Computed values

## Ba6Ag2Zn (space group Fmmm)
r2SCAN+rVV10 results
plasma energy ħω_p: 3.00 eV
v_F,rms: 3.96 ×10⁵ m/s
resistivity–mean free path product (ρλ): 22.7 ×10⁻¹⁶ Ω m²
minimum plasma energy ħω_p: 2.81 eV
largest principal value of ω_p: 3.29 eV
electrical resistivity times electron mean free path (ρ·λ) for transport along the best axis: 18.6 ×10⁻¹⁶ Ω m²

## CoMgSi2 (space group #63)
DFT (r2SCAN) results
plasma energy ħω_p: 4.74 eV
v_F,rms: 5.93 ×10⁵ m/s
resistivity–mean free path product (ρλ): 13.9 ×10⁻¹⁶ Ω m²
minimum plasma energy ħω_p: 3.71 eV
largest principal value of ω_p: 5.48 eV
electrical resistivity times electron mean free path (ρ·λ) for transport along the best axis: 10.4 ×10⁻¹⁶ Ω m²

## MgPd9Sb2 (space group P4/mmm)
DFT (r2SCAN) results
plasma energy ħω_p: 2.30 eV
v_F,rms: 3.89 ×10⁵ m/s
resistivity–mean free path product (ρλ): 40.1 ×10⁻¹⁶ Ω m²
minimum plasma energy ħω_p: 2.26 eV
largest principal value of ω_p: 2.33 eV
electrical resistivity times electron mean free path (ρ·λ) for transport along the best axis: 38.5 ×10⁻¹⁶ Ω m²

## Pt2PdLa (space group #123)
DFT (r2SCAN) results
plasma energy ħω_p: 4.98 eV
v_F,rms: 7.65 ×10⁵ m/s
resistivity–mean free path product (ρλ): 15.7 ×10⁻¹⁶ Ω m²
minimum plasma energy ħω_p: 4.32 eV
largest principal value of ω_p: 5.28 eV
electrical resistivity times electron mean free path (ρ·λ) for transport along the best axis: 14.0 ×10⁻¹⁶ Ω m²

## AuAs4 (space group P21/c)
DFT (r2SCAN) results
plasma energy ħω_p: 2.97 eV
v_F,rms: 5.30 ×10⁵ m/s
resistivity–mean free path product (ρλ): 31.7 ×10⁻¹⁶ Ω m²
minimum plasma energy ħω_p: 2.58 eV
largest principal value of ω_p: 3.27 eV
electrical resistivity times electron mean free path (ρ·λ) for transport along the best axis: 25.6 ×10⁻¹⁶ Ω m²

## Mn2Te3 (space group P63/mcm)
DFT (r2SCAN) results
plasma energy ħω_p: 2.64 eV
v_F,rms: 4.86 ×10⁵ m/s
resistivity–mean free path product (ρλ): 37.0 ×10⁻¹⁶ Ω m²
minimum plasma energy ħω_p: 2.41 eV
largest principal value of ω_p: 3.06 eV
electrical resistivity times electron mean free path (ρ·λ) for transport along the best axis: 28.8 ×10⁻¹⁶ Ω m²

## Pt4Cu3Ga (space group P4/mmm)
DFT (r2SCAN) results
plasma energy ħω_p: 5.38 eV
v_F,rms: 9.14 ×10⁵ m/s
resistivity–mean free path product (ρλ): 15.7 ×10⁻¹⁶ Ω m²
minimum plasma energy ħω_p: 5.37 eV
largest principal value of ω_p: 5.38 eV
electrical resistivity times electron mean free path (ρ·λ) for transport along the best axis: 15.7 ×10⁻¹⁶ Ω m²

## Sc4GeCl6 (space group #55)
r2SCAN+rVV10 results
plasma energy ħω_p: 1.80 eV
v_F,rms: 2.94 ×10⁵ m/s
resistivity–mean free path product (ρλ): 47.6 ×10⁻¹⁶ Ω m²
minimum plasma energy ħω_p: 0.45 eV
largest principal value of ω_p: 3.05 eV
electrical resistivity times electron mean free path (ρ·λ) for transport along the best axis: 16.9 ×10⁻¹⁶ Ω m²

## Al4Ga4Mn4Y (space group #139)
DFT (r2SCAN) results
plasma energy ħω_p: 3.65 eV
v_F,rms: 4.20 ×10⁵ m/s
resistivity–mean free path product (ρλ): 18.0 ×10⁻¹⁶ Ω m²
minimum plasma energy ħω_p: 3.63 eV
largest principal value of ω_p: 3.69 eV
electrical resistivity times electron mean free path (ρ·λ) for transport along the best axis: 16.7 ×10⁻¹⁶ Ω m²

## AgNiLa6 (space group #139)
DFT (r2SCAN) results
plasma energy ħω_p: 2.68 eV
v_F,rms: 2.65 ×10⁵ m/s
resistivity–mean free path product (ρλ): 20.2 ×10⁻¹⁶ Ω m²
minimum plasma energy ħω_p: 1.46 eV
largest principal value of ω_p: 3.11 eV
electrical resistivity times electron mean free path (ρ·λ) for transport along the best axis: 15.5 ×10⁻¹⁶ Ω m²

## Rh3NiY4 (space group #47)
DFT (r2SCAN) results
plasma energy ħω_p: 4.62 eV
v_F,rms: 5.53 ×10⁵ m/s
resistivity–mean free path product (ρλ): 14.0 ×10⁻¹⁶ Ω m²
minimum plasma energy ħω_p: 3.77 eV
largest principal value of ω_p: 5.15 eV
electrical resistivity times electron mean free path (ρ·λ) for transport along the best axis: 11.6 ×10⁻¹⁶ Ω m²

## Ba2Co4Ge3As (space group Amm2)
DFT (r2SCAN) results
plasma energy ħω_p: 2.27 eV
v_F,rms: 3.97 ×10⁵ m/s
resistivity–mean free path product (ρλ): 39.0 ×10⁻¹⁶ Ω m²
minimum plasma energy ħω_p: 1.29 eV
largest principal value of ω_p: 2.91 eV
electrical resistivity times electron mean free path (ρ·λ) for transport along the best axis: 25.5 ×10⁻¹⁶ Ω m²

## InCuPd2Sc4 (space group #166)
DFT (r2SCAN) results
plasma energy ħω_p: 4.14 eV
v_F,rms: 4.50 ×10⁵ m/s
resistivity–mean free path product (ρλ): 13.6 ×10⁻¹⁶ Ω m²
minimum plasma energy ħω_p: 4.08 eV
largest principal value of ω_p: 4.17 eV
electrical resistivity times electron mean free path (ρ·λ) for transport along the best axis: 13.3 ×10⁻¹⁶ Ω m²

## IrTi3Zr2 (space group #166)
DFT (r2SCAN) results
plasma energy ħω_p: 2.98 eV
v_F,rms: 2.44 ×10⁵ m/s
resistivity–mean free path product (ρλ): 14.7 ×10⁻¹⁶ Ω m²
minimum plasma energy ħω_p: 2.84 eV
largest principal value of ω_p: 3.24 eV
electrical resistivity times electron mean free path (ρ·λ) for transport along the best axis: 13.6 ×10⁻¹⁶ Ω m²

## Sc2CrAuC (space group P4/mmm)
DFT (r2SCAN) results
plasma energy ħω_p: 3.65 eV
v_F,rms: 4.66 ×10⁵ m/s
resistivity–mean free path product (ρλ): 19.0 ×10⁻¹⁶ Ω m²
minimum plasma energy ħω_p: 3.18 eV
largest principal value of ω_p: 4.46 eV
electrical resistivity times electron mean free path (ρ·λ) for transport along the best axis: 12.2 ×10⁻¹⁶ Ω m²

## Zr5Fe4Ag (space group P4/mmm)
DFT (r2SCAN) results
plasma energy ħω_p: 3.24 eV
v_F,rms: 3.58 ×10⁵ m/s
resistivity–mean free path product (ρλ): 18.0 ×10⁻¹⁶ Ω m²
minimum plasma energy ħω_p: 1.95 eV
largest principal value of ω_p: 3.72 eV
electrical resistivity times electron mean free path (ρ·λ) for transport along the best axis: 13.8 ×10⁻¹⁶ Ω m²

## Zn8Ni4La (space group #139)
DFT (r2SCAN) results
plasma energy ħω_p: 4.58 eV
v_F,rms: 4.37 ×10⁵ m/s
resistivity–mean free path product (ρλ): 11.0 ×10⁻¹⁶ Ω m²
minimum plasma energy ħω_p: 3.40 eV
largest principal value of ω_p: 5.06 eV
electrical resistivity times electron mean free path (ρ·λ) for transport along the best axis: 9.28 ×10⁻¹⁶ Ω m²

## Zn6SrBa5 (space group #65)
DFT (r2SCAN) results
plasma energy ħω_p: 3.89 eV
v_F,rms: 5.24 ×10⁵ m/s
resistivity–mean free path product (ρλ): 17.8 ×10⁻¹⁶ Ω m²
minimum plasma energy ħω_p: 3.69 eV
largest principal value of ω_p: 4.02 eV
electrical resistivity times electron mean free path (ρ·λ) for transport along the best axis: 16.3 ×10⁻¹⁶ Ω m²

## Zn2LaGe2 (space group #139)
DFT (r2SCAN) results
plasma energy ħω_p: 6.47 eV
v_F,rms: 10.7 ×10⁵ m/s
resistivity–mean free path product (ρλ): 13.3 ×10⁻¹⁶ Ω m²
minimum plasma energy ħω_p: 2.80 eV
largest principal value of ω_p: 7.67 eV
electrical resistivity times electron mean free path (ρ·λ) for transport along the best axis: 9.71 ×10⁻¹⁶ Ω m²

## In2AgLa6 (space group #189)
DFT (r2SCAN) results
plasma energy ħω_p: 2.09 eV
v_F,rms: 2.37 ×10⁵ m/s
resistivity–mean free path product (ρλ): 30.7 ×10⁻¹⁶ Ω m²
minimum plasma energy ħω_p: 1.51 eV
largest principal value of ω_p: 2.92 eV
electrical resistivity times electron mean free path (ρ·λ) for transport along the best axis: 17.4 ×10⁻¹⁶ Ω m²

## BiAg5Ca6 (space group #71)
DFT (r2SCAN) results
plasma energy ħω_p: 3.55 eV
v_F,rms: 5.07 ×10⁵ m/s
resistivity–mean free path product (ρλ): 21.4 ×10⁻¹⁶ Ω m²
minimum plasma energy ħω_p: 2.90 eV
largest principal value of ω_p: 3.89 eV
electrical resistivity times electron mean free path (ρ·λ) for transport along the best axis: 18.0 ×10⁻¹⁶ Ω m²

## Pd15Mn4Mg (space group #123)
DFT (r2SCAN) results
plasma energy ħω_p: 4.17 eV
v_F,rms: 3.40 ×10⁵ m/s
resistivity–mean free path product (ρλ): 12.1 ×10⁻¹⁶ Ω m²
minimum plasma energy ħω_p: 3.30 eV
largest principal value of ω_p: 4.55 eV
electrical resistivity times electron mean free path (ρ·λ) for transport along the best axis: 10.3 ×10⁻¹⁶ Ω m²

## Au5Pd6As (space group #71)
DFT (r2SCAN) results
plasma energy ħω_p: 4.39 eV
v_F,rms: 6.46 ×10⁵ m/s
resistivity–mean free path product (ρλ): 17.2 ×10⁻¹⁶ Ω m²
minimum plasma energy ħω_p: 4.02 eV
largest principal value of ω_p: 4.72 eV
electrical resistivity times electron mean free path (ρ·λ) for transport along the best axis: 15.1 ×10⁻¹⁶ Ω m²

## YMg4S5 (space group I4/mmm)
DFT (r2SCAN) results
plasma energy ħω_p: 2.94 eV
v_F,rms: 6.31 ×10⁵ m/s
resistivity–mean free path product (ρλ): 39.6 ×10⁻¹⁶ Ω m²
minimum plasma energy ħω_p: 0.55 eV
largest principal value of ω_p: 3.58 eV
electrical resistivity times electron mean free path (ρ·λ) for transport along the best axis: 26.8 ×10⁻¹⁶ Ω m²